r²SCAN+rVV10 gives Bi1 In2 Te4 in I4/m an energy separation to the next valence band of the same spin of 0.08 eV.
r²SCAN+U+rVV10 gives Br8 Co2 Cs1 Tl1 in P-1 an energy separation to the next valence band of the same spin of 0.00 eV.
r²SCAN+rVV10 gives Cl8 Cu2 In1 K1 in P-1 an energy separation to the next valence band of the same spin of 0.01 eV.
r2SCAN predicts that La4 Li1 O8 Pd1 in Cmmm has an energy separation to the next valence band of the same spin of 0.00 eV.
r²SCAN+rVV10 gives Br8 Pb2 Pu1 Rb1 in P2/m an energy separation to the next valence band of the same spin of 0.17 eV and a separation of the valence-band edges of the two spin channels of 1.19 eV.
r²SCAN+U+rVV10 predicts that Br6 Mn1 Rb2 Sn1 in Fm-3m has an energy separation to the next valence band of the same spin of 0.37 eV.
r²SCAN+U+rVV10 gives Cl3 H2 Ti1 in P63/mmc an energy separation to the next valence band of the same spin of 0.00 eV.
r²SCAN+U gives hexagonal cobalt(II) oxide an energy separation to the next valence band of the same spin of 0.07 eV.
r2SCAN gives CaZn2(O2)(PO4)2 in C2/c an energy separation to the next valence band of the same spin of 0.00 eV.
r²SCAN+rVV10 predicts that Co1 Rb2 S2 in Ibam has an energy separation to the next valence band of the same spin of 0.04 eV.
r2SCAN gives K2Cr2TiS6 in C2/m an energy separation to the next valence band of the same spin of 0.01 eV.
r²SCAN+U predicts that BaFeCr2O8 in P-1 has an energy separation to the next valence band of the same spin of 1.44 eV.
r²SCAN+U gives Ba3 O9 V2 Zr1 in C2 an energy separation to the next valence band of the same spin of 0.00 eV.
r2SCAN gives Ca2 O6 Ru1 Y1 in Pc an energy separation to the next valence band of the same spin of 0.00 eV.
r²SCAN+U gives As1 Bi1 Co1 O5 in P-1 an energy separation to the next valence band of the same spin of 0.01 eV.
r²SCAN+U gives Ba3FeRhO6 in R-3c an energy separation to the next valence band of the same spin of 0.00 eV.